Calculated properties

| compound | symmetry | functional | remark | maximum zone-center phonon frequency (no LO-TO splitting) [1/cm] | experiment |
|---|---|---|---|---|---|
| Cd3Zn3S4Te2 | P3m1 | DFT (PBEsol) | without LO-TO splitting | 325 | - |
| Ba3SnS4O | R3m | DFT (PBEsol) | doubtful: two programs disagree under PBEsol; without LO-TO splitting | 562 | - |
| Zr2AlIn | Pmmm | HSE06 hybrid DFT | without LO-TO splitting | 259 | - |
| α-PbO2-type SnO2 | Pbcn | BLYP | without LO-TO splitting | 673 | SnO2 (rutile, P42/mnm): highest zone-centre phonon 777 cm⁻¹ (single crystal, B2g mode) |